DFT results

Formula; Symmetry; Case; Functional; Remark; Result
Ba₂TiPtO₆; #225; on the lattice of Ba2ZrPtO6; LDA; -; calculated smallest direct gap 0.802 eV
BaSr₂Pb₃S₆; #12; -; HSE06; -; calculated band gap E_g 2.49 eV
Ga₃AlPAs₃; #25; +1.5% biaxial strain in the (001) plane; r²SCAN; doubtful; low-frequency dielectric constant 12.5
Sr2ZnCd3Sn2Si2; C2; -; r²SCAN; -; avg. NN distance at the Sn site (5 neighbors) 2.819 Å